DFT results

| Compound | Symmetry | Theory | Remark | Bulk modulus divided by modulus of rigidity | Longitudinal elastic wave velocity (vl) [km s⁻¹] | Transverse acoustic velocity [km s⁻¹] | Mean sound speed [km s⁻¹] | Debye temperature [K] | κ_min [W/(m K)] |
|---|---|---|---|---|---|---|---|---|---|
| TaNbB | Cmcm | r2SCAN | metallic, and in good metals electrons carry most of the heat | 1.67 | 6.10 | 3.52 | 3.91 | 487 | 1.3 |